Computed values

Within optB88-vdW//rev-vdW-DF2, the Si-terminated HfSi(210) slab with SiBr2I adsorbed (bulk axes b < c < a) (remark: the same calculation in rev-vdW-DF2 missed its lab check) is found to have a ΔE_form (ref. HBr(g), SiH4(g), HI(g), H2(g)) of -4.70 eV.
the dissociation of adsorbed Mo(NH)Cl3 into adsorbed MoNCl3 and H on Mo/N-terminated β-Mo2N(001) was studied in rev-vdW-DF2 (remark: this method missed its lab check; the program warned about an electronic state), where its forward activation barrier from the adsorbed reactant equals 1.06 eV.
Within transition-state theory on rev-vdW-DF2//r²SCAN+rVV10 (no better than guessing on published processes), the initial uptake of TaCl5 after the inhibitor aniline (100 Pa; a full layer wherever it stays) on Ru(0001) (clean) vs. a-SiO2 (4.1 OH nm⁻²) (gas-phase precursor at a pressure of 10 Pa) (remark: this method missed its lab check on sticking probabilities; first steps on ideal surfaces, not a film's selectivity; one patch of a glass that a learned potential made; the limits are for a further step that takes 1 s or no time; the slab has a lower form; this approach missed its lab check on selectivity; uptake on Ru(0001) may be too high) is found to have a lower bound on the base-10 logarithm of the uptake rate on Ru(0001) relative to SiO2 at 550 °C of -2.2 and an upper estimate of log10 of the uptake rate on Ru(0001) relative to SiO2 at 550 °C of 1.0.
gaseous MgMe(OH) (name: hydroxo(methyl)magnesium) was studied in binary-encounter-Bethe (BEB) theory on Hartree-Fock orbitals with an ωB97M-V threshold (remark: not checked against measurements), where its total ionization cross section at an incident electron energy of 70 eV equals 7.64 Å², its total ionization cross section at an incident electron energy of 100 eV equals 7.37 Å², its total ionization cross section at an incident electron energy of 200 eV equals 5.80 Å², its total ionization cross section at an incident electron energy of 500 eV equals 3.39 Å² and its total ionization cross section at an incident electron energy of 1000 eV equals 2.05 Å².